Computed values

| formula | space group | functional | result |
|---|---|---|---|
| Lu2ZrO5 | C2/m, monoclinic | DFT-r2SCAN | highest Γ-point phonon frequency without LO–TO splitting 693 cm-1; scattering efficiency S of the strongest band at Raman shifts from 120 to 400 cm⁻¹ 37.6 10⁻⁹ per cm and steradian; Raman area ratio A_peak/A_total (strongest peak within 120–400 cm⁻¹ over full spectrum) 7 %; total Raman scattering efficiency in the 120–400 cm⁻¹ range (excluding LO modes) 200.9 10⁻⁹ per cm and steradian |
| In2Te2Se | Cc | a calculation of effective masses (r2SCAN on HSE06's structure, without spin-orbit coupling) | vertical energy spacing from the valence band edge to the next band below 0.00 eV |